Calculated properties

RPBE//rev-vdW-DF2 run on dissociation of adsorbed SiH₂I₂ into adsorbed SiH₂I and adsorbed I on the Si-terminated (011) surface of MnP-type RhSi (b < a < c setting) precovered with 8.8 Cl per nm², cell cross-section 1.58 nm^2 (remark: not checked against measurements) finished: reaction energy (each species adsorbed separately) = -0.44 eV
r²SCAN+rVV10 run on a-HfO₂ with F coverage of 6.7 nm⁻², O atom (bonded to 2 H, and to Hf of the surface; donating an H bond to F) of intact adsorbed H2O, θ = 0.84 nm⁻² (remark: one small patch, and a learned potential made the glass; the surface is metastable, as it has a lower form; a bond of the surface opens) finished: shortest bond length O-H = 0.96 Å, longest bond length O-H = 0.99 Å, bond length O-Hf (to the surface) = 2.25 Å, hydrogen-bond length from H to its acceptor (donated to F) = 1.61 Å, height above the adsorbate-free surface's top heavy atom = -0.6 Å
PBE0-D3(BJ)//ωB97X-D3(BJ) run on homogeneous gas-phase protolytic reaction between WCl₅ and PH₃ producing W(PH₂)Cl₄ and HCl (remark: the same calculation in ωB97M-V missed its lab check on activation energies; strong spin-orbit coupling is left out) finished: activation enthalpy at 298 K (from separated reactants, doublet path) = 49.9 kJ/mol
binary-encounter-Bethe (BEB) theory on Hartree-Fock orbitals with an ωB97M-V threshold run on gaseous NbCl5(py), name: pentachloro(pyridine)niobium (remark: not checked against measurements) finished: electron-impact ionization rate coefficient (Maxwellian electrons, kT = 2 eV) = 4.5e-16 m³/s, electron-impact ionization rate coefficient (Maxwellian electrons, kT = 3 eV) = 4.5e-15 m³/s, electron-impact ionization rate coefficient (Maxwellian electrons, kT = 5 eV) = 3.4e-14 m³/s, electron-impact ionization rate coefficient (Maxwellian electrons, kT = 10 eV) = 1.9e-13 m³/s
rev-vdW-DF2 run on CCHCC adsorbed on Al/Ru-terminated RuAl(110) finished: net Bader charge on the adsorbate = -1.76 e, work function change on adsorption (one adsorbate per 1.01 nm²) = -0.17 eV, highest harmonic wavenumber of the adsorbate = 3062 cm-1
r²SCAN+rVV10 run on low-cristobalite SiO₂(101) carrying 4.9 single (Q³) SiOH groups per 100 Å², reaction O-Zr(NMe2)2(OH)* + H2O → O-Zr(NMe2)(OH)2* + HNMe2 (co-reactant's ligand exchange; following O-H* + Zr(NMe2)4 → O-Zr(NMe2)3* + HNMe2 and then O-Zr(NMe2)3* + H2O → O-Zr(NMe2)2(OH)* + HNMe2; the grafted Zr is bonded to one O and one OH of the surface), slab area 1.63 nm² per cell finished: highest occupied level of the slab (before the step, relative to vacuum) = -5.35 eV, lowest unoccupied level of the slab (before the step, relative to vacuum) = -1.40 eV, change in the cell's outward dipole (at the transition state, from the surface before the step) = -0.07 e Å
DD-PBE0 on HSE06 geometries run on zircon-type ZrSiO₄, V_O, charge +1, spin 1/2, about Cs symmetry, nucleus: Zr with 8 O at 2.11 to 2.29 Å, 3.66 Å from the atom with the most spin (remark: this charge is never the stable one) finished: quadrupole coupling eQVzz/h of ⁹¹Zr = 22.4 MHz, net spin on the atom (in its Voronoi cell) = 0.010 electrons
r²SCAN+rVV10 in VASP run on SiH2Cl2 adsorbed on GaN(10-10), with one OH on each top Ga and one H on each top N, coverage 1.01 per nm², intact (remark: not checked against measurements; at best metastable, as a reacted form is lower in r2SCAN+rVV10) finished: adsorption energy (negative if bound) = -0.86 eV
r²SCAN molecular dynamics run on AlSb (F-43m), recoiling Al atom, bonded to 4 Sb, 144-atom cell at 0 K, kicked about 3° off [-1-1-1], 68° from pointing at a bonded neighbour, on a line that passes 2.3 Å from the Sb atom 4.6 Å ahead, one trajectory after a recoil of 24.8 eV finished: potential energy over the perfect crystal's (at 35.62 fs) = 6.47 eV, potential energy over the perfect crystal's (at 54.31 fs) = 17.38 eV, potential energy over the perfect crystal's (at 80.8 fs) = 9.42 eV, potential energy over the perfect crystal's (at 120.89 fs) = 9.30 eV, potential energy over the perfect crystal's (at 179.8 fs) = 11.52 eV, potential energy over the perfect crystal's (at 271 fs) = 16.77 eV
HISS run on V_Si near the polar-face nitrided SiO₂–4H-SiC interface, 1.3 Å into the 4H-SiC from interface 2, the C face, (000-1), of 4H-SiC against nitrided SiO2, at a site bonded to 2 C + 2 N, Fermi level at the VBM of 4H-SiC, against Si (remark: one site in one model; includes a wider rearrangement of the stack; not checked against measurements) finished: formation energy (charge 0) = 5.06 eV, formation energy (charge -1) = 7.50 eV, formation energy (charge -2) = 10.97 eV
DFT-r2SCAN run on Ni₂Si (Pnma), free-standing 1.23 nm thick (100) film, 30 atomic layers, symmetric Ni termination, as-cut d12 = 0.63 Å to the subsurface Ni layer finished: relaxed interlayer spacing (layers 1 and 2 from the top) = 0.656 Å, relaxed interlayer spacing (layers 2 and 3 from the top, negative as they have swapped) = -0.008 Å, relaxed interlayer spacing (layers 3 and 4 from the top, negative as they have swapped) = -0.056 Å
rev-vdW-DF2 run on Al(N(CH3)2)(dmap) adsorbed on Al/Cu-terminated θ-CuAl2(101), dmap: 1-dimethylamino-2-propoxide finished: shortest bond from adsorbate Al to surface Cu = 2.34 Å, shortest bond from adsorbate Al to surface Al = 2.79 Å, shortest bond from adsorbate O to surface Al = 1.96 Å, shortest bond from adsorbate N to surface Al = 2.12 Å, longest C-C bond length within the adsorbate = 1.53 Å, Al-O bond length within the adsorbate = 1.86 Å
PBEsol ΔSCF on r²SCAN+rVV10 geometries run on clean W(110), Al atom (bonded to 3 C, and to 3 W of the surface) of intact adsorbed AlMe3, θ = 0.88 nm⁻² (remark: its lab check passed, but had no case like this; its calibration, in a metal, may not carry over; at best metastable, as a reacted form is lower) finished: core-level Al 2p3/2 binding energy (from the Fermi level, calibrated to one measured line) = 72.17 eV
HSE06-D3(BJ)//r²SCAN+rVV10 run on H-covered Ge(110), reaction GaCl3(g) + H* → GaCl2* + HCl(g) (exchange with a surface group; the two bonds swap partners) at a surface Ge atom, periodic surface cell, 1.36 nm² (remark: not checked against measurements) finished: activation barrier (from the adsorbed state) = 1.37 eV, transition-state energy (relative to the separated reactants) = 0.55 eV, reverse barrier (from the adsorbed products) = 0.93 eV, overall barrier (largest rise from any state to a later one, desorption included) = 1.37 eV
r²SCAN ΔSCF on r²SCAN+rVV10 geometries run on clean m-ZrO₂(1̄11), O atom (bonded to C, and to Zr of the surface) of intact adsorbed CF3COOH, θ = 0.75 nm⁻² (remark: its lab check passed, but had no case like this; at best metastable, as a reacted form is lower; a bond of the surface opens) finished: core-level O 1s binding energy (from the vacuum level of the adsorbate-free surface, calibrated to one measured line) = 536.47 eV, core-level O 1s binding-energy shift (relative to the substrate's own line) = 1.32 eV, initial-state part of the O 1s shift (relative to the substrate's own line) = 0.15 eV, final-state (screening) part of the O 1s shift (relative to the substrate's own line) = 1.17 eV
B3LYP-D4/C-PCM with no outer waters run on [MoO₂(C₃H₂O₄)(C₃H₃O₄)(H₂O)]⁻ dissolved in water, distorted octahedral, singlet, ligand bound by 3 carboxyl O, protonated at carboxyl O; ligand, in any protonation state: malonate finished: highest harmonic wavenumber = 3798 cm-1